First-principles data

Q: What does r2SCAN give for interstitially incorporated H close to where an amorphous Al₂O₃ film meets bixbyite-phase In₂O₃(001) (2.6 Å into the bixbyite In2O3 from interface 2, bonded to 1 O at charge +1, bonded to 1 Al + 1 In at charge -1) (remark: one site in one model; shallow levels aren't counted)?
A: The stable charge across the gap of bixbyite In2O3 is 1 e.